r2SCAN, with independent particles run on Pb₃CdTm₂ (#65), gap: HSE06 finished: thickness for an optical density of 3 at 193 nm = 52 nm, film's refractive index n at 193 nm = 0.85, film's extinction coefficient k at 193 nm = 2.18
r2SCAN+rVV10, with independent particles run on Sn₂Ir₂Sr (#129), gap: HSE06 finished: thickness for an optical density of 3 at 193 nm = 64 nm, film's refractive index n at 193 nm = 1.95, film's extinction coefficient k at 193 nm = 1.65
r2SCAN+rVV10, with independent particles run on half-Heusler FeTiSb, gap: HSE06 finished: thickness for an optical density of 3 at 193 nm = 52 nm, film's refractive index n at 193 nm = 1.63, film's extinction coefficient k at 193 nm = 2.06
r2SCAN, with independent particles run on Ni₂Nd₃Ge₂ (#57), gap: HSE06 finished: thickness for an optical density of 3 at 193 nm = 49 nm, film's refractive index n at 193 nm = 1.45, film's extinction coefficient k at 193 nm = 2.24
r2SCAN, with independent particles run on RhY₂Si₂ (#12), gap: HSE06 finished: thickness for an optical density of 3 at 193 nm = 56 nm, film's refractive index n at 193 nm = 1.82, film's extinction coefficient k at 193 nm = 1.92
r2SCAN, with independent particles run on TaRuO₄ (#12), gap: HSE06 finished: thickness for an optical density of 3 at 193 nm = 76 nm, film's refractive index n at 193 nm = 2.41, film's extinction coefficient k at 193 nm = 1.36
PBEsol, with independent particles run on AuYSi (#186), gap: HSE06 finished: thickness for an optical density of 3 at 193 nm = 52 nm, film's refractive index n at 193 nm = 1.33, film's extinction coefficient k at 193 nm = 2.11
r2SCAN+D4, with independent particles run on SbTe (P-3m1), gap: HSE06 finished: thickness for an optical density of 3 at 193 nm = 82 nm, film's refractive index n at 193 nm = 1.24, film's extinction coefficient k at 193 nm = 1.34
PBEsol, with independent particles run on Ga₆Co₅ (#71), gap: HSE06 finished: thickness for an optical density of 3 at 193 nm = 35 nm, film's refractive index n at 193 nm = 2.07, film's extinction coefficient k at 193 nm = 2.94
r2SCAN, with independent particles run on α-WB (#141), gap: HSE06 finished: thickness for an optical density of 3 at 193 nm = 40 nm, film's refractive index n at 193 nm = 2.45, film's extinction coefficient k at 193 nm = 2.59
r2SCAN, with independent particles run on Pd₂Na₃O₄ (#63), gap: own finished: thickness for an optical density of 3 at 193 nm = 76 nm, film's refractive index n at 193 nm = 1.58, film's extinction coefficient k at 193 nm = 1.42
PBEsol, with independent particles run on Mg2B (P-3m1), gap: HSE06 finished: thickness for an optical density of 3 at 193 nm = 64 nm, film's refractive index n at 193 nm = 1.51, film's extinction coefficient k at 193 nm = 1.70
r2SCAN, with independent particles run on B27-TiB, gap: HSE06 finished: thickness for an optical density of 3 at 193 nm = 50 nm, film's refractive index n at 193 nm = 1.62, film's extinction coefficient k at 193 nm = 2.14
r2SCAN with the gap of VASP's r2SCAN+rVV10, with independent particles run on BiCa₂ (#139), gap: own finished: thickness for an optical density of 3 at 193 nm = 62 nm, film's refractive index n at 193 nm = 1.03, film's extinction coefficient k at 193 nm = 1.82
r2SCAN+rVV10, with independent particles run on Th₃C₂O (#71), gap: HSE06 finished: thickness for an optical density of 3 at 193 nm = 83 nm, film's refractive index n at 193 nm = 2.05, film's extinction coefficient k at 193 nm = 1.27
r2SCAN, with independent particles run on Pd₅GeSb (#123), gap: HSE06 finished: thickness for an optical density of 3 at 193 nm = 66 nm, film's refractive index n at 193 nm = 1.64, film's extinction coefficient k at 193 nm = 1.64
r2SCAN, with independent particles run on In₃RuY₄ (#123), gap: HSE06 finished: thickness for an optical density of 3 at 193 nm = 52 nm, film's refractive index n at 193 nm = 0.98, film's extinction coefficient k at 193 nm = 2.15
r2SCAN, with independent particles run on Bi₂ZnSr (#139), gap: HSE06 finished: thickness for an optical density of 3 at 193 nm = 61 nm, film's refractive index n at 193 nm = 0.81, film's extinction coefficient k at 193 nm = 1.88
PBEsol, with independent particles run on LaAgIn5 (P4/mmm), gap: HSE06 finished: thickness for an optical density of 3 at 193 nm = 64 nm, film's refractive index n at 193 nm = 0.56, film's extinction coefficient k at 193 nm = 1.85
r2SCAN, with independent particles run on V₂CrS₄ (#12), gap: HSE06 finished: thickness for an optical density of 3 at 193 nm = 60 nm, film's refractive index n at 193 nm = 1.74, film's extinction coefficient k at 193 nm = 1.80
r2SCAN, with independent particles run on B2 ScPt (Pm-3m), gap: HSE06 finished: thickness for an optical density of 3 at 193 nm = 40 nm, film's refractive index n at 193 nm = 1.61, film's extinction coefficient k at 193 nm = 2.69